formula & case & theory & remark & nuclear quadrupole coupling constant C_Q of ¹⁷O [MHz] \\
\hline
amorphous InGaZnO4 of low density (5.24 g/cm³) & O atom (bonded to 1 In, 2 Ga and 1 Zn; 3.44 Å from the defect) at an O vacancy (charge 0; the missing O was bonded to 2 In and 1 Zn; nearest metals In at 1.6 Å, In at 1.7 Å, Zn at 2.2 Å, Ga at 3.2 Å and Zn at 3.3 Å) & HSE06 on r2SCAN geometries & such values missed their lab check; a learned potential made the glass & 4.21 \\